r²SCAN run on WC (tungsten carbide), (112̄0) thin film, about 9 Å thick, with As for the outermost C finished: work function Φ = 5.02 eV